DFT results

Formula  Symmetry  Case  Theory  Remark  Result
NbMoIrAg  Pmm2  -  DFT-PBE  -  lowest optical phonon at the zone centre (negative if imaginary) 90.35 cm⁻¹
GaSc3N4  P-43m  -  DFT-PBE  without LO-TO splitting  highest zone-center phonon 612 cm-1
CeLaSb$_2$Te$_2$  P4mm  [100] axis strained uniaxially by -1.5%  PET-OMat-S (machine-learned potential)  -  energy relative to the unstrained cell 1.476 meV/atom; uniaxial stress, positive in tension -1.055 GPa
La$_2$YAl$_3$O$_9$  Cmmm  biaxially strained by +2.4% in the (001) plane  DFT-PBEsol  -  energy relative to the unstrained cell 14.01 meV/atom; mean in-plane stress, positive in tension 8.843 GPa